We ran HSE on a Ta-for-Y substitution (Ta_Y) in tetragonal yttrium disilicide (5.56% Ta substitution) and found that its density of states within about 0.4 eV of the Fermi level is 0.367 states/eV per atom.

When Li substituting for Ag (next to 2 Ag and 10 Pt) in Pt5Ag3 [Cmmm] (8.33% Li) is calculated with HSE, the density of states within about 0.4 eV of the Fermi level is 0.576 states/eV per atom.

When a Ga-for-Al substitution (Ga_Al) in L21 ZrCo2Al (site fraction 1/8) is calculated with GGA-PBEsol, the density of states within about 0.4 eV of the Fermi level is 0.590 states/eV per atom, the spin polarisation near the Fermi level is 33.87 %, the net spin moment of the cell is 7.84 μB and the largest spin moment on one atom is 0.577 μB.

We ran r2SCAN+rVV10 on tetragonal Y2Ni4Ga3Si [P-4m2] and found that its density of states within about 0.4 eV of the Fermi level is 0.586 states/eV per atom.

We ran LDA on a neutral C vacancy in Nb4MoCN4 [P3m1] (40-atom cell) and found that its density of states within about 0.4 eV of the Fermi level is 0.307 states/eV per atom.

We ran LDA on tetragonal Mg2Hf2Ti [I4/mmm] and found that its density of states within about 0.4 eV of the Fermi level is 0.771 states/eV per atom.

We ran r²SCAN on a Bi-for-Ti substitution (Bi_Ti) in hexagonal TiS (titanium monosulfide) [P6_3/mmc] (site fraction 1/18) and found that its density of states within about 0.4 eV of the Fermi level is 0.656 states/eV per atom.

We ran r²SCAN on Sb substituting for P (site 1 of 2) in hexagonal ZrP [P63/mmc] (1 in 16) and found that its density of states within about 0.4 eV of the Fermi level is 0.330 states/eV per atom.

We ran r²SCAN on a Li-for-Pd substitution (Li_Pd) (next to 7 Mg, 6 Pd and 1 Sn) in monoclinic Mg5Pd6Sn [P2/m] (site fraction 1/12) and found that its density of states within about 0.4 eV of the Fermi level is 0.350 states/eV per atom.

We ran BLYP on a Hf-for-Pt substitution (Hf_Pt) (next to 12 Pt) in cubic Pt7Cu [Fm-3m] (site fraction 1/28) and found that its density of states within about 0.4 eV of the Fermi level is 1.049 states/eV per atom.

When BaHg2 [Imma] is calculated with MS1, the density of states within about 0.4 eV of the Fermi level is 0.702 states/eV per atom.

When a neutral Sr vacancy (next to 2 Ga and 5 Zn) in Sr4Zn3Ga [Pmm2] (32-atom cell) is calculated with rev-vdW-DF2, the density of states within about 0.4 eV of the Fermi level is 0.803 states/eV per atom.

We ran MS0 on ScPtGa [P-62m] and found that its density of states within about 0.4 eV of the Fermi level is 0.547 states/eV per atom.

When a neutral missing Zn atom (v_Zn) (site 2 of 4) in trigonal Mg3AgZn8 [P3m1] (supercell size: 36 atoms) is calculated with r²SCAN, the density of states within about 0.4 eV of the Fermi level is 0.236 states/eV per atom.

We ran r²SCAN on neutral antisite Ga on the Sc sublattice (Ga_Sc) in orthorhombic ScNi4Ga [Cmmm] (supercell size: 36 atoms) and found that its density of states within about 0.4 eV of the Fermi level is 0.665 states/eV per atom.

When C substituting for O (2-fold site) in Ba5V5O14 [P-3m1] (1 in 14) is calculated with GGA-PBEsol, the density of states within about 0.4 eV of the Fermi level is 0.334 states/eV per atom, the spin polarisation near the Fermi level is 60.78 %, the net spin moment of the cell is 3 μB and the largest spin moment on one atom is 1.092 μB.

When a Zn-for-Al substitution (Zn_Al) in tetragonal NiAl (nickel monoaluminide) [I4_1/amd] (site fraction 1/18) is calculated with r2SCAN+rVV10, the density of states within about 0.4 eV of the Fermi level is 0.281 states/eV per atom.

We ran r²SCAN on a neutral missing Cu atom (v_Cu) (8-fold site) in tetragonal MnCu3Al4 [P4/mmm] (supercell size: 32 atoms) and found that its density of states within about 0.4 eV of the Fermi level is 0.261 states/eV per atom, its spin polarisation near the Fermi level is -14.65 %, its net spin moment of the cell is 11.83 μB and its largest spin moment on one atom is 3.150 μB.

When cubic Pt3Bi2Se2 [I2_13] is calculated with optB88-vdW, the density of states within about 0.4 eV of the Fermi level is 0.263 states/eV per atom.

When rhombohedral Co3AsO8 [R-3m] is calculated with GGA-PBEsol, the density of states within about 0.4 eV of the Fermi level is 0.696 states/eV per atom, the spin polarisation near the Fermi level is -60.74 % and the largest spin moment on one atom is 0.504 μB.

When a Ge-for-Al substitution (Ge_Al) (2-fold site) in tetragonal RhAl5 [I4/mcm] (site fraction 1/20) is calculated with GGA-PBEsol, the density of states within about 0.4 eV of the Fermi level is 0.310 states/eV per atom.

When Ge substituting for Al (14-fold site) in IrCuAl2 [Cmme] (1 in 24) is calculated with LDA, the density of states within about 0.4 eV of the Fermi level is 0.157 states/eV per atom.

We ran r2SCAN+SOC on tetragonal Sr2Cu4AsSb3 [P-4m2] and found that its density of states within about 0.4 eV of the Fermi level is 0.293 states/eV per atom.

We ran MS-B86bl on Cu at a substitutional site (Cu_Sb) in rhombohedral antimony (site fraction 1/32) and found that its density of states within about 0.4 eV of the Fermi level is 0.376 states/eV per atom.

We ran r²SCAN on orthorhombic Sr5Bi3O [Fmmm] (remark: doubtful: the average over energy may be far from the value at the Fermi level itself, and can even change the other way) and found that its density of states within about 0.4 eV of the Fermi level is 0.260 states/eV per atom.

When a Mn-for-Ni substitution (Mn_Ni) in trigonal NiAgCu2Al6 [P3m1] (site fraction 1/4) is calculated with BEEF-vdW, the density of states within about 0.4 eV of the Fermi level is 0.249 states/eV per atom.

When a Fe-for-Ru substitution (Fe_Ru) (site 4 of 4) in hexagonal Ru7Ir3 [P-6m2] (14.3% Fe substitution) is calculated with r²SCAN, the density of states within about 0.4 eV of the Fermi level is 0.918 states/eV per atom, the spin polarisation near the Fermi level is -5.10 %, the net spin moment of the cell is 2.677 μB and the largest spin moment on one atom is 3.013 μB.

We ran rSCAN on cubic FeCo3N4 [P-43m] and found that its density of states within about 0.4 eV of the Fermi level is 0.661 states/eV per atom.

When a neutral Cu vacancy in Ba2PdCuAl6 [R-3m] (40-atom cell) is calculated with HSE, the density of states within about 0.4 eV of the Fermi level is 0.272 states/eV per atom.

We ran BEEF-vdW on a Sb-for-Nb substitution (Sb_Nb) in orthorhombic NbPt2 [Immm] (site fraction 1/9) and found that its density of states within about 0.4 eV of the Fermi level is 0.601 states/eV per atom.

We ran GGA-PBEsol on Nb substituting for In in phi-AgIn2 [I4/mcm] (1 in 16) and found that its density of states within about 0.4 eV of the Fermi level is 0.469 states/eV per atom.

When tetragonal Zr2PtGe2 [P4/mbm] is calculated with r²SCAN (remark: doubtful: the average over energy may be far from the value at the Fermi level itself, and can even change the other way), the density of states within about 0.4 eV of the Fermi level is 0.442 states/eV per atom.